According to DFT-HSE06, cubic Mn<sub>6</sub>Mg<sub>4</sub>RbO<sub>15</sub> in Im-3m has a calculated band gap of 0.00 eV.
At the DFT-r2SCAN level, rhombohedral PtRaH<sub>6</sub> in R-3m shows a formation energy of -0.53 eV/atom.
At the r²SCAN+rVV10 level, monoclinic BiGaIn in P2<sub>1</sub>/m shows a plasma frequency of 6.88 eV, a rms Fermi velocity of 10.6 ×10⁵ m/s, a resistivity times mean free path of 11.7 ×10⁻¹⁶ Ω m², a lowest plasma frequency of 6.46 eV, a highest plasma frequency of 7.42 eV and a resistivity times mean free path along best axis of 10.8 ×10⁻¹⁶ Ω m².
According to DFT-r2SCAN, monoclinic Ga<sub>5</sub>Zn<sub>2</sub>Sc<sub>4</sub> in P2/m has an absorption of a small sphere in water (400 to 700 nm) of 15 μm²/μm³ and an absorption of a small sphere in water (700 to 1350 nm) of 6.8 μm²/μm³.
At the r²SCAN+U+rVV10 level, W6PCl17 in C2 shows a mean electron effective mass of 42.00 m_e.
According to DFT-r2SCAN, tetragonal ordered Ba<sub>0.5</sub>Sr<sub>0.5</sub>ZrO<sub>3</sub> in P4/mmm has a bulk over shear modulus of 1.68, a longitudinal sound speed of 7.17 km/s, a transverse sound speed of 4.13 km/s, a mean sound speed of 4.58 km/s, a Debye temperature of 559 K and a minimum lattice thermal conductivity of 1.4 W/(m K).
At the DFT-r2SCAN level, monoclinic OsAlLi<sub>4</sub>O<sub>6</sub> in C2 shows a calculated band gap of 1.53 eV.
According to DFT-r2SCAN, orthorhombic Pd<sub>2</sub>SrP<sub>4</sub> in Fddd has an interband ε2 (0.5 eV) of 27, an interband ε2 (0.75 eV) of 19, an interband ε2 (1 eV) of 19, an interband ε2 (1.25 eV) of 14, an interband ε2 (1.5 eV) of 12 and an interband ε2 (2 eV) of 11.
At the r²SCAN+rVV10 level, monoclinic LuLiP<sub>2</sub>S<sub>6</sub> in C2/c shows an electron mass within layers of 0.86 m_e, an electron density of states mass of 2.0 m_e, an effective density of conduction states at 300 K of 7.1e+19 per cm³, a distance to the next conduction band of 0.00 eV, a hole mass of 2.5 m_e and a hole mass within layers of 2.3 m_e.
According to DFT-r2SCAN, tetragonal AuRhMg<sub>2</sub> in P4/mmm has a reflectance (450 nm) of 50 %, a reflectance (550 nm) of 67 %, a reflectance (633 nm) of 74 % and a reflectance (650 nm) of 75 %.
According to DFT-r2SCAN, SrLa2Pd2 in P4/mbm has a permittivity at 633 nm (ε1) of -1.5 and a permittivity at 633 nm (ε2) of 16.
According to DFT-HSE06, trigonal ordered Na<sub>0.5</sub>Li<sub>0.5</sub>NbSe<sub>2</sub> in P-3m1 has a calculated band gap of 0.97 eV.